Simulation summary

crystal  system  method  remark  result
α-cristobalite SiO2(101) with 4.9 single silanols per nm²  surface O atom (bonded to Si, and to Mo of the adsorbate; 0.4 Å below the adsorbate-free surface's top heavy atom) beside the adsorbed product of the step O-Mo(NtBu)2(NMe2)* + O → O-Mo(NtBu)2(NMeCH2)* + OH (earlier: Mo(NtBu)2(NMe2)2 binds at O-H and loses NMe2 as HNMe2), coverage 0.61 per nm²  r2SCAN on r2SCAN+rVV10 geometries  the product may have lower forms  ground-state q_Bader(O) -1.45 e; Bader charge on O in the core-hole state, including the charge of the hole -0.85 e
(-111)-oriented monoclinic HfO2 after surface hydroxylation (2.3 × 10¹⁴ terminal and 2.3 × 10¹⁴ bridging OH groups/cm²)  O atom (in C6H17HfN2O; bonded to H and Hf, and to Hf of the surface) of the adsorbed product of the step O-Hf(NEtMe)3* + H2O → O-Hf(NEtMe)2(OH)* + HNEtMe (earlier: Hf(NEtMe)4 binds at O-H and loses NEtMe as HNEtMe), adsorbed at an areal density of 0.76/nm²  r2SCAN on r2SCAN+rVV10 geometries  the product may have lower forms  ground-state q_Bader(O) -1.34 e; Bader charge on O in the core-hole state, including the charge of the hole -0.83 e; gain in QTAIM electron population of the adsorbate due to the core hole (exaggerates the charge transfer) 0.22
hydroxylated α-Al2O3(0001) (15.3 bridging OH/nm²)  surface O atom (bonded to H and 2 Al, and to Ga of the adsorbate; donating 2 H bonds to O; 0.1 Å above the adsorbate-free surface's top heavy atom) beside the adsorbed product of the step O-H* + GaMe3 → O-GaMe2* + CH4, adsorbed at an areal density of 0.73/nm²  r2SCAN on r2SCAN+rVV10 geometries  the product may have lower forms  ground-state q_Bader(O) -1.49 e; Bader charge on O in the core-hole state, including the charge of the hole -0.92 e